Calculated properties

| Formula | Symmetry | Case | Theory | Result |
|---|---|---|---|---|
| orthorhombic V$_{2}$MoCr | Imm2 | - | r2SCAN | avg. spin mag. moment per Cr (own + induced) 1.12 μ_B |
| tetragonal LaRhIrSnP | P4/nmm | Ir-193 Mossbauer data | r2SCAN | quadrupole splitting (QS) at the Ir site 0.38 mm/s; Ir-site V$_{zz}$ 2.45 ×10²¹ V/m²; η of the EFG at Ir 0.00 |
| tetragonal LaPt$_{2}$Au$_{4}$ | I4/mmm | - | r2SCAN | Au-site V$_{zz}$ 23.9 ×10²¹ V/m²; η of the EFG at Au 0.97; Au quadrupolar coupling constant C$_{Q}$ (absolute value) 317 MHz; highest ν$_{NQR}$(Au) 181 MHz |
| RbLi4Ag3F12 | Im-3, cubic | - | r2SCAN | magnon stiffness 13 meV Å²; A$_{ex}$ 0.04 pJ/m |
| trigonal zinc(II) sulfide | P3m1 | free carriers (electrons) | r2SCAN+SOC | thermoelectric power at 600 K and a carrier density of 1e+18 cm⁻³ -374 uV/K; thermoelectric power at 600 K and a carrier density of 1e+20 cm⁻³ -60 uV/K |
| tetragonal RbAuSe$_{2}$ | P4/mbm | - | r2SCAN+rVV10 | Au-site V$_{zz}$ 21.2 ×10²¹ V/m²; η of the EFG at Au 0.44 |
| F-43m ZnTe(100) on Fdd2 Ba3P4(110) | - | - | r2SCAN+rVV10 | work of separation 0.70 J/m2; interface dipole Δ 2.46 eV |
| orthorhombic CrFe$_{3}$B$_{2}$ | Fmm2 | - | r2SCAN+SOC | anisotropy constant K 0.19 MJ/m³; magnetic anisotropy energy (MAE) 0.016 meV per magnetic atom; μ₀H_a 0.31 T; dimensionless magnetic hardness (κ) 0.32; theoretical limit of the magnetic energy product (BH)_max 306 kJ/m³ |